| Formula | Symmetry | Case | Theory | Remark | Result |
|---|---|---|---|---|---|
| Li5ReN4 | Pmmn | Tc substituting for Re, 1 in 4 | DFT (PBEsol) | - | onset of strong absorption (10 per μm) 3.000 eV; reflectance at 589 nm 20.95 %; refractive index at 589 nm 2.688; extinction coefficient at 589 nm 0.000; refractive index at 193 nm 2.265; extinction coefficient at 193 nm 1.321 |
| Al4GeN6Zn | Cm, monoclinic | - | r2SCAN meta-GGA | - | lattice constant a 5.421 Å; lattice constant b 9.392 Å; lattice constant c 5.064 Å |
| SnPtO4 (tin platinum oxide) | C2/m, monoclinic | 2D sheet, 3 ML | r2SCAN+D3(BJ) | - | calculated band gap 2.48 eV |
| IrRh6Zn intermetallic | P4/mmm, tetragonal | rhodium-site copper (Cu_Rh) (next to 4 Ir and 8 Rh), 1 of 24 replaced | DFT (PBEsol) | - | density of states within about 0.4 eV of the Fermi level 1.004 states/eV per atom |
| C3MoSi2 | P63mc, hexagonal | carbon-site phosphorus (P_C) (next to 3 Mo and 1 Si), 1 of 24 replaced | OFR2 | doubtful: it includes the strain energy of another functional's geometry | substitution energy -0.24 eV |
| Fe2CoPt intermetallic | I-4m2, tetragonal | neutral cobalt-on-platinum antisite defect (Co_Pt), 36 atoms per supercell, pure elements as reference | N12 | doubtful: it includes the strain energy of another functional's geometry | formation energy 0.88 eV |
| CaTi2O5 (calcium titanium oxide) | P-1, triclinic | - | DFT (PBEsol) | - | lattice constant a 5.412 Å; lattice constant b 5.773 Å; lattice constant c 7.136 Å; density 3.683 g/cm³; mean distance to the nearest neighbour 1.891 Å; mean distance from Ti to its 4 nearest neighbours 1.877 Å |
| Sr2Zn4Ga3Ge (strontium zinc gallium germanide) | C222, orthorhombic | gallium-site indium (In_Ga) (4-fold site), 1 of 9 replaced | DFT (PBEsol) | - | density of states within about 0.4 eV of the Fermi level 0.353 states/eV per atom |